Computed values

At the GFN1-xTB (tight binding) level, Ga2AlP3 (Cc) (+2.25% uniaxial strain along [001]) shows a mean atomic volume of 22 A^3/atom.

According to PBE, tetragonal bilayer strontium ruthenate ((100) in-plane biaxial strain of -2.25%, no out-of-plane cell relaxation) has an electronic DOS in a window of about ±0.4 eV centered on the Fermi energy of 0.412 states/eV per atom, a spin polarization ratio near the Fermi energy of -22.32 %, a max. atomic spin moment ms of 1.292 Bohr magnetons, an E_strain of 16.86 meV atom⁻¹ and an avg. in-plane stress (+ = tension) of -8.913 GPa.

At the PBE level, lanthanum yttrium sulfide (P3m1) shows a static dielectric constant of 22.

At the PBEsol level, Al₂YLuO₆ (I4̄2m) shows a density of 6.951 g/cm3, a ⟨dNN⟩ of 1.953 Å, a unit cell dimension a of 5.173 Å, a lattice constant c of 7.388 Å and a mean bond length between the Lu site and its 12 nearest neighbours of 2.607 Å.